Calculated properties

Li1 Na1 Se4 Sn1 Zn1 in Pc was studied in DFT (PBEsol), where its atomic volume equals 27 Å^3/atom.
Within PET-OMat-S (machine-learned potential), Mo2 Ni1 Rh3 in P-6m2 is found to have a C44 of 92.66 GPa, a polycrystalline Poisson's ratio ν (Hill average) of 0.317, an aggregate compressional wave velocity VP of 5.667 km s⁻¹, a transverse elastic wave velocity in the polycrystal of 2.932 km s⁻¹ and a Debye temperature from elastic constants of 404.2 K.
Within mBEEF, Al2 La1 Pt2 Sc1 in P-3m1 is found to have a ΔHf of -1.2 eV per atom.
cubic strontium chloride was studied in PET-OMAD-S+D3(BJ) (machine-learned potential), where its softest optical mode frequency at q = 0 (negative if unstable) equals 153.0 1/cm.
Within HSE06 hybrid DFT, Ga1 In1 P1 Sb1 in R3m is found to have a ΔHf of -0.2 eV per atom.
Within r2SCAN meta-GGA, Al2 S1 Si1 in I-42d is found to have a conduction-band effective mass of 0.34 m_0.
Hf2 W1 Zr1 in P4/mmm (lattice fixed to that of ZrTi2W) was studied in DFT (PBEsol), where its in-plane ρλ product equals 4.241 10⁻¹⁶ Ω m² and its c-axis resistivity scaling figure of merit (ρ0λ) equals 8.170 10⁻¹⁶ Ω m².
Within DFT (PBEsol), tetragonal diiron boride (under 4 GPa pressure) is found to have a softest optical mode frequency at q = 0 (negative if unstable) of 181.5 1/cm.
Within r2SCAN+SOC, PbSn2Se2Te in P3m1 (remark: doubtful: the gap is so narrow that the bands may be crossed or inverted) is found to have a theoretical bandgap of 0.1 eV.
Ag3 Al5 in P2/m was studied in HSE06 hybrid DFT, where its atomic volume equals 17 Å^3/atom.
Within MACE-MPA-0 (machine-learned potential), Hf2 N4 V1 Zr1 in P3m1 is found to have an atomic volume of 11 Å^3/atom.
Within optB88-vdW, Au2 Hg1 Si1 Te4 in I-42m is found to have a ΔHf of 0.1 eV per atom.
Within PET-OMAD-S (machine-learned potential), PdCuZn in I4mm is found to have a bulk modulus K of 152 GPa.
Within r2SCAN+D4, As2 Ba1 O4 in R-3m is found to have an atomic volume of 17 Å^3/atom.
Hf1 N4 Ti1 Zr2 in P3m1 was studied in r2SCAN meta-GGA, where its bulk resistivity at room temperature equals 24 μΩ·cm.
Within DFT (PBEsol), Cd2 S1 Se4 Te1 Zn4 in P1 is found to have a direction-averaged hole mass mh (harmonic mean) of 0.208 m_0, a Voigt–Reuss–Hill shear modulus of 23.23 GPa, an E_Hill of 61.60 GPa, a max. Γ phonon freq. (computed cell) of 286.8 1/cm, an energy of mixing ΔE_mix (reference states: CdZn2SSe2 and CdZn2TeSe2, both in space group Cm) of 6.524 meV atom⁻¹ and a polycrystalline Poisson's ratio ν (Hill average) of 0.326.
Cu2 Li1 S3 Se1 V1 in Cm was studied in HLE16, where its conduction-band effective mass equals 3.37 m_0.
Au1 Ge2 Zr1 in P4/mmm was studied in LAK (remark: doubtful), where its average vF equals 6.442 10⁵ m/s.
Within r2SCAN meta-GGA, Hf1 K2 Pb1 Te4 in P2/m (under 1.5 GPa pressure) is found to have an atomic volume of 34 Å^3/atom.
Within SevenNet-0+D3(BJ) (machine-learned potential), H1 I1 Te1 Zr1 in R3m is found to have a softest optical mode frequency at q = 0 (negative if unstable) of 63.37 1/cm.
Within MACE-MPA-0 (machine-learned potential), Cs1 H2 Rb1 in R3m (remark: without LO-TO splitting) is found to have a maximum zone-center phonon frequency (no LO-TO splitting) of 755 1/cm.
Ca2 La1 O6 Ta1 in R-3 (under biaxial strain of +0.8% in the (0001) plane) was studied in DFT (PBEsol), where its theoretical lowest direct band-gap energy E_dir equals 3.905 eV.
Ag1 Ga2 Sn1 Sr1 in Imm2 was studied in HSE06 hybrid DFT, where its DOS within ~0.2 eV of EF equals 0.297 states/eV per atom.
Sb1 Se1 Y2 in R-3m was studied in r2SCAN meta-GGA, where its softest optical mode frequency at q = 0 (negative if unstable) equals 122.3 1/cm.